Within r2SCAN, an O atom (bonded to 2 Ga and 1 Zn; 3.84 Å from the defect) at an O vacancy holding one H (charge +1; as H on metal; the missing O was bonded to 1 In, 1 Ga and 1 Zn; nearest metals Zn at 1.8 Å, Ga at 2.2 Å, In at 2.2 Å, Ga at 3.2 Å and Zn at 3.7 Å) in amorphous InGaZnO4 of low density (4.75 g/cm³) (remark: not checked against measurements; a learned potential made the glass; without the cell's charged background, about 0.2 eV higher per unit of positive charge; with the core hole its sign may differ) is found to have an O 1s binding energy shift in the initial-state approximation, relative to the O mean in the pristine film of 0.33 eV and an initial-state oxygen 1s core-electron binding energy minus that of the same atom without the defect of 0.09 eV.